Formula; Symmetry; System; Theory; Remark; Pair interaction energy E_int (negative values indicate attraction) [eV]
Hf2Zr4Nb2CN7; C2/m, #12; closely spaced impurity pair; r2SCAN; doubtful; 0.100